Computed values

GaCa3N3 (space group P6_3/m, #176) | hybrid DFT (HSE06) | calculated bandgap energy 1.86 eV